{"formula": "Co3Rh2Ru2", "sg": "R3m, rhombohedral", "xc": "r²SCAN", "lattice constant a [Å]": 2.640, "lattice constant c [Å]": 44.26, "density [g/cm³]": 10.90, "mean distance to the nearest neighbour [Å]": 2.561, "shortest distance between two atoms [Å]": 2.469}
{"formula": "AuRh3La2Sb4", "sg": "C222, orthorhombic", "case": "zirconium replacing lanthanum (ZrLa), 1 out of 6", "xc": "r²SCAN", "lattice constant a [Å]": 6.521, "lattice constant b [Å]": 6.526, "lattice constant c [Å]": 10.53, "mean distance from the doped site to its 18 nearest neighbours [Å]": 3.563, "change in volume per atom [%]": -0.049}
{"formula": "NbHf4C4N", "sg": "R-3m, rhombohedral", "case": "vanadium replacing hafnium (next to 6 C), 1 out of 16", "xc": "r²SCAN", "lattice constant a [Å]": 3.234, "lattice constant c [Å]": 39.44, "mean distance from the doped site to its 6 nearest neighbours [Å]": 2.251, "change in volume per atom [%]": -1.287}
{"formula": "Sn3Si2", "sg": "Imm2, orthorhombic", "xc": "r²SCAN", "lattice constant a [Å]": 4.296, "lattice constant b [Å]": 4.323, "lattice constant c [Å]": 30.80, "density [g/cm³]": 4.788, "mean distance to the nearest neighbour [Å]": 2.603, "mean distance from Sn to its 4 nearest neighbours [Å]": 2.698}
{"formula": "Ag4HfSc", "sg": "P4/mmm, tetragonal", "xc": "r²SCAN", "lattice constant a [Å]": 3.532, "lattice constant c [Å]": 8.873}
{"formula": "Al2Ni2Co", "sg": "R-3m, rhombohedral", "xc": "r²SCAN", "lattice constant a [Å]": 2.639, "lattice constant c [Å]": 29.41, "density [g/cm³]": 6.464, "mean distance to the nearest neighbour [Å]": 2.466, "shortest distance between two atoms [Å]": 2.456}
{"formula": "AlGa2PSb2", "sg": "I-4m2, tetragonal", "case": "selenium replacing antimony (SeSb), 1 out of 10", "xc": "r²SCAN", "lattice constant a [Å]": 4.184, "lattice constant c [Å]": 17.69, "mean distance from the doped site to its 4 nearest neighbours [Å]": 2.582, "change in volume per atom [%]": -0.664}
{"formula": "Y8Te", "sg": "P-62m, hexagonal", "case": "lutetium replacing yttrium (LuY) (12-fold site), 1 out of 24", "xc": "r²SCAN", "lattice constant a [Å]": 9.267, "lattice constant c [Å]": 3.863, "mean distance from the doped site to its 12 nearest neighbours [Å]": 3.582, "change in volume per atom [%]": -0.488}
{"formula": "GaPdLa", "sg": "P31m, trigonal", "case": "zinc replacing gallium (ZnGa), 1 out of 9", "xc": "r²SCAN", "lattice constant a [Å]": 7.304, "lattice constant c [Å]": 4.227, "mean distance from the doped site to its 6 nearest neighbours [Å]": 2.835, "change in volume per atom [%]": 0.015}
{"formula": "Al3In2P2As3", "sg": "Cm, monoclinic", "case": "mercury replacing aluminum (HgAl) (next to 1 As and 3 P), 1 out of 15", "xc": "r²SCAN", "lattice constant a [Å]": 13.53, "lattice constant b [Å]": 4.084, "lattice constant c [Å]": 9.990, "mean distance from the doped site to its 4 nearest neighbours [Å]": 2.572, "change in volume per atom [%]": 0.780}
{"formula": "Co7Ru5", "sg": "P-6m2, hexagonal", "xc": "r²SCAN", "lattice constant a [Å]": 2.619, "lattice constant c [Å]": 24.42}
{"formula": "hexagonal WSi2", "case": "tin replacing silicon (SnSi), Sn doping level: 2.78%", "xc": "r²SCAN", "lattice constant a [Å]": 4.601, "lattice constant c [Å]": 6.636, "mean distance from the doped site to its 10 nearest neighbours [Å]": 2.702, "change in volume per atom [%]": 1.315}
{"formula": "AlSeI", "sg": "C2/m, monoclinic", "case": "arsenic replacing selenium (AsSe), 1 out of 12", "xc": "r2SCAN+D3(BJ)", "lattice constant a [Å]": 15.15, "lattice constant b [Å]": 3.859, "lattice constant c [Å]": 7.200, "mean distance from the doped site to its 3 nearest neighbours [Å]": 2.413, "change in volume per atom [%]": -0.370}
{"formula": "Ga2ZnY", "sg": "P4/mmm, tetragonal", "case": "lutetium replacing yttrium (LuY), 1 out of 8", "xc": "r²SCAN", "lattice constant a [Å]": 4.222, "lattice constant c [Å]": 4.178, "mean distance from the doped site to its 12 nearest neighbours [Å]": 2.948, "change in volume per atom [%]": -0.778}
{"formula": "Ga3InPAs3", "sg": "Amm2, orthorhombic", "case": "silicon replacing gallium (SiGa) (next to 2 As and 2 P), 1 out of 12", "xc": "r²SCAN", "lattice constant a [Å]": 4.048, "lattice constant b [Å]": 8.129, "lattice constant c [Å]": 11.48, "mean distance from the doped site to its 4 nearest neighbours [Å]": 2.402, "change in volume per atom [%]": 0.496}
{"formula": "MoRu10Co", "sg": "R-3", "case": "Ir substituting for Co, 1 in 4", "xc": "r²SCAN", "lattice constant a [Å]": 4.660, "lattice constant c [Å]": 25.90, "mean distance from the doped site to its 12 nearest neighbours [Å]": 2.691, "change in volume per atom [%]": 0.583}